Calculated properties

monoclinic HfO2, sodium atom occupying a hafnium lattice site, charge -2, spin 1/2, about C1 symmetry, nucleus: O with 1 O at 2.15 Å and 4 Hf at 2.19 to 2.31 Å, 2.15 Å from the atom with the most spin / PBEsol on HSE06 geometries (remark: this charge is never the stable one) / ¹⁷O Fermi contact term: -49.6 MHz / ¹⁷O anisotropic hfi parameter (A∥ − a)/2: -45.5 MHz / ¹⁷O quadrupole coupling constant: -4.31 MHz / Voronoi spin population of the atom: 0.289 electrons
alpha-quartz SiO2 [P3_221], complex of a tin atom occupying a silicon lattice site and a carbon atom occupying an oxygen lattice site, charge -1, spin 1/2, about C1 symmetry, nucleus: O with 2 Si at 1.60 to 1.61 Å, 2.86 Å from the atom with the most spin / r²SCAN on HSE06 geometries (remark: in a test radical the isotropic part was over 25% off the all-electron value) / ¹⁷O Fermi contact term: -7.42 MHz / ¹⁷O anisotropic hfi parameter (A∥ − a)/2: -1.92 MHz